ordered SrNi<sub>2</sub>Mg<sub>1.5</sub>Zn<sub>1.5</sub> (P2/m, No. 10) / DFT (PBEsol) (remark: without LO-TO splitting) / ω<sub>max</sub>(Γ) 358 1/cm
IrRh<sub>3</sub>Al<sub>12</sub> (Imm2, No. 44) / BEEF-vdW / volume per atom 16 Å³/atom